- CaB5O7F3 (#36): DFT (r2SCAN) dω_max/dP 2.2 cm-1/GPa, γ_i of the highest-frequency mode 0.07, incompressibility 46 GPa
- pyrochlore scandium disilicate (#227): DFT (r2SCAN) energy above the convex hull 68 meV atom⁻¹, cohesion energy 6.76 eV/atom, volumetric mass density 4.28 g/cm^3; vs experiment: density = 4.28 g/cm³ (pyrochlore)
- CoW(PO4)2 (P21/m): hybrid DFT (HSE06) electronic dielectric constant 3.31, refractive index 1.82, birefringence magnitude 0.074, sub-bandgap reflectance 0.085, electronic dipole polarizability 14.8 Å³ per formula unit
- barium tetragermanate (#150), electrons: HSE06+SOC highest power factor normalised by the relaxation time at 300 K 2.6 ×10¹⁰ W/(m K² s), highest power factor normalised by the relaxation time at 600 K 6.9 ×10¹⁰ W/(m K² s), highest power factor normalised by the relaxation time at 900 K 13 ×10¹⁰ W/(m K² s)
- CrAsTe (#29): DFT (r2SCAN) square root of the a-axis mean-square displacement of Te at 298 K 0.075 angstrom, root-mean-square displacement of tellurium atoms along b at 298 K 0.077 angstrom, rms thermal displacement of Te atoms parallel to c at 298 K 0.075 angstrom
- α-bismuth tantalate, for T = 300 K: DFT (r2SCAN) third-order anharmonic force in classically sampled thermal configurations as a percent of the harmonic force 14, 4ph percentage of the scattering rate of heat-carrying modes 10, wave-like tunneling share of κ_L in percent 17
- Rb2IrF6 (#164): DFT (r2SCAN) rms atomic displacement of rubidium per Cartesian direction at 298 K 0.139 angstrom, rms atomic displacement of iridium per Cartesian direction at 298 K 0.109 angstrom, rms atomic displacement of fluorine per Cartesian direction at 298 K 0.152 angstrom
- Sn3(PO4)F3 (#146), electrons: HSE06+SOC highest power factor normalised by the relaxation time at 300 K 27 ×10¹⁰ W/(m K² s), highest power factor normalised by the relaxation time at 600 K 49 ×10¹⁰ W/(m K² s), highest power factor normalised by the relaxation time at 900 K 56 ×10¹⁰ W/(m K² s)
- stannite CuZn2GaSe4, for T = 600 K: DFT (r2SCAN) phonon frequency below which 50% of the heat is carried 37 1/cm, phonon frequency below which 90% of the heat is carried 83 1/cm
- Li2Cu3(SeO3)2(SeO4)2 (#15), for T = 600 K: DFT (r2SCAN) κ_L along a 1.2 W/m·K, b-axis lattice thermal conductivity 1.4 W/m·K, c-axis lattice thermal conductivity 0.92 W/m·K
- Sr6CaSn(BO3)6 (#148), for T = 600 K: DFT (r2SCAN) frequency at 50% cumulative lattice thermal conductivity for 100 nm grains 53 1/cm, frequency at 90% cumulative lattice thermal conductivity for 100 nm grains 216 1/cm
- Na3Mg2UTe6 (#12): r²SCAN+rVV10 (remark: without LO-TO splitting) highest-frequency Γ mode without LO–TO splitting 206 1/cm